According to HSE06 on r2SCAN geometries, P63mc AlN containing 1.3×10²¹ cm⁻³ of Se_N substitutional defects (2.78% of N sites) (neutral dopant array, unrelaxed cell (undoped r2SCAN lattice), site symmetry m, SOC off) (remark: not checked against measurements) has a calculated average energy above Ev of the dopant-induced gap band in the minority-spin channel of 0.07 eV, a calculated bottom of the dopant-induced minority-spin band in the bandgap, referenced to the top of the valence band of -0.16 eV, a calculated energy from the top of the valence band to the top of the minority-spin impurity band within the bandgap of 0.23 eV, a percentage occupancy of the spin-down (minority) impurity band in the gap of 100 %, a Se-projected weight of the in-gap impurity band (minority spin) of 26 % and a contribution from the neighbours of Se to the impurity band in the band gap (minority spin) of 6 %.